Q: What does r²SCAN+rVV10 give for the reaction SiH3CH3(g) → SiH2CH3* + H* (dissociative adsorption) at the two atoms of one dimer (bare Si and bare Si) on clean Si(001)-2×1, with one C atom in the nearest like top site that isn't bonded to the site (2.36 nm² cell)?
A: The transition-state interatomic distance of the Si–Si bond made in the reaction is 2.84 angstrom, the d(H–Si) at the TS (bond formed) is 1.59 angstrom, the d(Si–H) at the TS (bond cleaved) is 1.74 angstrom and the νi(TS), lower bound is 159 cm^-1.

Q: What does r²SCAN on r²SCAN+rVV10 geometries give for a Ga atom (in C4H10Ga; bonded to 2 C, and to 3 Ru of the surface) of reacted GaEt3 (split into C4H10Ga (on Ru) and C2H5 (on Ru)) on (2×2)-O/Ru(0001) (0.25 ML, hcp hollow) (θ = 0.99 nm⁻²) (remark: other products may be lower)?
A: The ground-state partial charge on Ga from Bader analysis is 0.90 e, the Q_Bader of Ga (final state, incl. core-hole charge) is 0.88 e and the core-hole-induced increase in the adsorbate's Bader electron count (overestimates CT) is 0.95.

Q: What does r²SCAN+rVV10 give for a surface Zn atom (bonded to 3 O, and to O of the adsorbate; 1.6 Å below the adsorbate-free surface's top heavy atom) beside intact adsorbed iPrOH on clean amorphous InGaZnO4 surface (θ = 0.86 nm⁻²) (remark: one small patch, and a learned potential made the glass)?
A: The shortest Zn–O bond length is 1.90 angstrom, the largest bond length d(Zn–O) is 2.03 angstrom and the distance from surface Zn to the bonded O atom of the adsorbate is 2.01 angstrom.

Q: What does ωB97X-D3(BJ) give for the exchange reaction ReCl5(g) + Si2H6(g) → ReHCl4(g) + SiH3SiH2Cl(g)?
A: The reacting Re-Cl bond length in reactant 1 is 2.29 angstrom, the Mayer bond index for the Re-Cl bond that reacts in the first reactant is 1.04, the q_Hirshfeld(Re) in the first reactant is 0.46 e, the internuclear distance of the reacting Si–H bond in the second reactant is 1.49 angstrom, the MBO of the reacting Si–H bond in reactant 2 is 0.95 and the q(Si) (Hirshfeld, reacting atom of reactant 2) is 0.2 e.